Calculated properties

Crystal	Symmetry	Theory	Average Bader charge of Ir [e]	Average Bader charge of Te [e]
IrTe3	P21/c	r²SCAN+rVV10	-0.38	0.13